First-principles data

Calculations on C_{Se} in 3R-indium(II) selenide (substitutional site 3a, coordination number 3 with In ligands, mean bond length at the site 2.65 Å) with HSE06 yield a dNN(C–In) at q = 0 of 2.16 Å, a Δr(C) from the lattice site, q = 0 of 0.66 Å, a dNN(C–In) at q = -1 of 2.16 Å and a Δr(C) from the lattice site, q = -1 of 0.59 Å.

Calculations on C on P's site in zinc-blende InP (space group F-43m) with HSE06 yield a dNN(C–In) at q = -1 of 2.23 Å and a Δr(C) from the lattice site, q = -1 of 0.00 Å.